Computed values

| Crystal | Space group | Case | Method | Result | expt. |
|---|---|---|---|---|---|
| Cs2LaSb4O12F | R-3 | - | HSE06 | calculated minimum direct band gap 4.23 eV | - |
| Zn9GeS10 | C222_1 | - | r2SCAN | calculated minimum direct band gap 2.40 eV | - |
| TaWCN | Cm | - | r2SCAN | density ρ 15.25 g/cm^3; energy relative to competing phases 88 meV/atom; cohesive energy of the solid 7.76 eV atom⁻¹; N(E_F) 0.08 per eV per atom | - |
| Ti3PtC2 | P63/mmc | - | PBEsol | shear modulus μ 101 GPa; elastic modulus (E) 264 GPa | - |
| Tl4TiRu3O14 | R-3m | - | r2SCAN | total magnetic moment per atom 0.3 μB per atom | - |
| CaUZr22O24N16 | Pm | - | r2SCANh | calculated bandgap 2.7 eV | - |
| B3AsO6 | Cc | - | HSE06 | calculated minimum direct band gap 6.73 eV | - |
| GeV2O6 | P-1 | - | r2SCAN+U | E_f(V_O) at the surface 2.88 eV | - |
| TlLaTe2 | R-3m | - | HSE06 | calculated minimum direct band gap 2.18 eV; calculated E_g (with SOC) 1.23 eV | - |
| α-La2S3 | - | - | r2SCAN+rVV10 | calculated bandgap 1.1 eV | La2S3 (phase not stated): band gap = 2.91 eV |
| V2Ru3Te | I4/mmm | - | r2SCAN | shear modulus μ 39 GPa; elastic modulus (E) 95 GPa | - |
| TiSnF8 | Cmmm | - | HSE06 | calculated bandgap 6.0 eV | - |
| La3BC2N | Cmcm | - | r2SCAN | total magnetic moment per atom 0.0 μB per atom | - |
| Pt2B | Cmcm | (111) slab | r2SCAN+rVV10 | surface energy 1.7 J m⁻² | - |
| pyrochlore Lu2Sn2O7 | - | (110) slab | r2SCAN+U | surface energy 1.4 J m⁻² | - |
| Ba15CdPt8O24 | Pm | - | r2SCAN | total magnetic moment per atom 0.0 μB per atom | - |